Computed values

compound & system & theory & remark & result \\
\hline
SiHMe3 adsorbed on amorphous SiO2 with 4.1 OH per nm² & undissociated, 0.69 molecules/nm² & r2SCAN+rVV10 & one small patch, and a learned potential made the glass; the surface is metastable, as it has a lower form & slab deformation energy 0.02 eV; adsorbate deformation energy 0.01 eV; interaction energy between the distorted adsorbate and distorted surface -0.68 eV; non-local van der Waals contribution to the adsorption energy -0.35 eV \\
gas-phase dissociation SiCl2(OSiMe3)⁺ → SiCl(OSiMe3) + Cl⁺ & - & ωB97M-V//ωB97X-D3(BJ) & not checked against measurements & dissociation energy at 0 K 8.79 eV \\